LAK on r2SCAN geometries predicts that an O atom (bonded to 1 In and 2 Zn; 1.98 Å from the defect) at interstitial H (charge +1; as a hydroxyl; nearest metals Zn at 2.5 Å, In at 2.6 Å, In at 2.7 Å, In at 2.9 Å and In at 3.1 Å) in amorphous indium zinc oxide with an atomic In:Zn ratio of 5:1 (remark: such values missed their lab check; a learned potential made the glass) has a ¹⁷O QCC (C_Q) of 2.94 MHz. HSE06 band edges on the r2SCAN+rVV10 line-up predicts that a shorted capacitor of wurtzite Al0.75Y0.25N (0001) between Ta-ended TaC(111) electrodes (8 cation planes thick, ordered alloy with zigzag chains of the rarer cation, rock-salt TaC strained to fit the film, abrupt single-domain model) (remark: this method missed its lab check; the electrode is strained by up to 6.2%) has a conduction-band offset from the electrode Fermi level (P away from the interface) of 0.99 eV, an electron barrier height for polarization directed toward the interface of 1.27 eV, a hole SBH at the interface on the tail side of the polarization vector of 3.05 eV and a hole barrier Φ_h at the interface with positive bound polarization charge of 2.77 eV. HSE06 (partly with r2SCAN force constants) + T-matrix and Boltzmann transport gives B on O's site in wurtzite BeO (space group P63mc) (charge -3, no free-carrier scattering, 1e20 defects/cm³) (remark: the same calculation in r2SCAN missed its lab check on dopants that give free carriers) an average inverse relaxation time for phonon-defect scattering at 3 THz (mass term only) of 0.015 ns⁻¹, an average inverse relaxation time for phonon-defect scattering at 4 THz (mass term only) of 0.047 ns⁻¹, an average inverse relaxation time for phonon-defect scattering at 6 THz (mass term only) of 0.23 ns⁻¹, an average inverse relaxation time for phonon-defect scattering at 8 THz (mass term only) of 0.77 ns⁻¹, an average inverse relaxation time for phonon-defect scattering at 12 THz (mass term only) of 6.7 ns⁻¹ and an average inverse relaxation time for phonon-defect scattering at 16 THz (mass term only) of 11 ns⁻¹. RPBE//rev-vdW-DF2 predicts that the reaction SiH2I2* → SiHI2* + H* on Si-terminated Mo3Si(110) precovered with 8.9 Si per nm² (1.35 nm² cell) (remark: DFT didn't follow the whole path) has a TS energy vs. gas-phase reactant of 0.74 eV. ωB97X-V predicts that the transition state for the gas-phase protolysis reaction RuOF4 + HCOOH → RuO(HCOO)F3 + HF (on the S = 0 spin surface) has a forming H–F bond length of 0.96 Å and a BO_Mayer(H–F) of the forming bond of 0.87. LAK on r2SCAN geometries predicts that a Zn atom (bonded to 4 O at 1.91 to 2.11 Å) (the higher in coupling of 2 such) in amorphous gallium zinc oxide with an atomic Ga:Zn ratio of 1:2 (quenched, defect-free, sample ID 5) (remark: such values missed their lab check; a learned potential made the glass) has a C_Q(⁶⁷Zn) of 19.7 MHz. HISS predicts that interstitial H near the interface of Si3N4 on GaN(1-100) (0.8 Å into the amorphous Si3N4 from interface 2, bonded to 1 N at charge +1, bonded to 1 Ga + 1 Si at charge -1) (remark: one site in one model; the same calculation in HSE06 missed its lab check) has a U_eff = E(q+1) + E(q−1) − 2E(q) at q = 0 of -3.18 eV. RPBE//rev-vdW-DF2 predicts that the reaction 5 MoOCl4(g) + 26 SiH3Cl(g) → Mo5Si3(s) + 5 SiCl4(g) + 13 SiCl2(g) + 5 SiO(g) + 39 H2(g) (remark: this method missed its lab check, putting depositions too far uphill) has a reaction energy (electronic) of 10.02 eV, a reaction free energy ΔG(T = 200 °C, p_i = 1 bar for each gas) of -9.52 eV, a reaction free energy ΔG(T = 300 °C, p_i = 1 bar for each gas) of -13.15 eV and a reaction free energy ΔG(T = 400 °C, p_i = 1 bar for each gas) of -16.81 eV.